Simulation summary

Formula; Symmetry; Case; Theory; Remark; Result
Rh2RuYC; Cmmm, No. 65; -; SG4; -; near-Fermi-level density of states (DOS, window half-width ≈ 0.4 eV) 0.551 states/eV per atom
Pb2VO2F5; P-1; -; HISS; -; "theoretical largest spacing between adjacent energy levels near the Fermi level 4.716 eV; theoretical highest occupied to lowest unoccupied eigenvalue gap 4.716 eV"
ordered W0.75Mo0.25Ge0.25Si1.75; Imm2, No. 44; Zr_{W} defect (next to 1 Ge and 9 Si), 1 of 9 replaced; GGA-PBEsol; -; near-Fermi-level density of states (DOS, window half-width ≈ 0.4 eV) 0.216 states/eV per atom
MoTaZr2C4; R3m, No. 160; (11-20) surface, 4.8 Å thick film; SevenNet-l3i5 (machine-learned potential); -; specific surface energy 2.72 J/m^2
Cu5Ag2Ni; R3m, No. 160; Cd_{Ag} defect (next to 6 Ag and 6 Cu), x_Cd = 12.5%; GGA-PBEsol; -; "a-axis lattice constant 2.648 Å; unit-cell parameter c 50.41 Å; ⟨d_NN⟩ (dopant site, 12-fold coordination) 2.694 Å; change in average atomic volume 0.621 %"
TeAsI; P21/m; sheet, 1 layer; PBEsol+D3(BJ); -; electron affinity 4.30 eV
CdGeO3; C2/c; (001) surface, 7.9 Å film; mBEEF; -; VBM depth below vacuum 6.90 eV
ZrSnO3; P4mm, No. 99; -; GGA-PBEsol; -; effective mass of electrons 0.33 mₑ
RhSr3N3; P6_3/m, No. 176; In_{Rh} defect, 1 of 4 replaced; v2-sregTM; -; near-Fermi-level density of states (DOS, window half-width ≈ 0.4 eV) 0.615 states/eV per atom
AlB2-type MgB2; P6/mmm, No. 191; Bi_{Mg} defect, x_Bi = 12.5%; r²SCAN; -; "a-axis lattice constant 3.101 Å; unit-cell parameter c 3.618 Å; ⟨d_NN⟩ (dopant site, 12-fold coordination) 2.630 Å; change in average atomic volume 5.208 %"
Cd3Hg2S2Te3; Cm; (010) surface, 6.6 Å film; PET-OMat-S (machine-learned potential); -; specific surface energy 0.18 J/m^2
rock-salt MgSe; Fm-3m; Lu substituting for Mg, 1 in 27; vdW-DF-cx; doubtful: it includes the strain energy of another functional's geometry; substitution energy -0.37 eV